Calculated properties

Ru(OH)* + H* → Ru* + H2O* on Ru(10-11)
functional: rev-vdW-DF2
remark: this method puts whole depositions too far uphill
ΔE_rxn (species adsorbed separately): 0.99 eV

elementary step MoO(CH3)Cl* + * → MoO(CH3)* + Cl* on Mo(110)
functional: optB88-vdW//rev-vdW-DF2
remark: this method puts whole depositions too far uphill
ΔE_rxn (species adsorbed separately): -0.58 eV

dried a-SiO2 with strained, exposed Si sites and 1.4 free OH/nm², reaction [C4H9S]* + MoCl5 → Cl* + [C4H9S]MoCl4 at a full inhibitor layer of butanethiol (bound by BuSH → C4H9S* + H*; 0.7 per nm²), in-plane cell area 1.45 nm²
functional: optB88-vdW//r²SCAN+rVV10
remark: not checked against measurements; one patch of a glass that a learned potential made; the slab has a lower form
reaction energy from the separated reactants to the adsorbed products: -1.01 eV
ΔE_rxn (separated reactants → separated products): -0.19 eV